r2SCAN (on a learned potential's structures, which DFT didn't relax again where its forces were small, with any size correction from that potential's own relaxations) gives monoclinic PrClF2 [P2_1/m] (ion: F, by: vacancy, directions: 1) a migration energy for vacancy-mediated F diffusion along the most favorable pathway of 0.08 eV.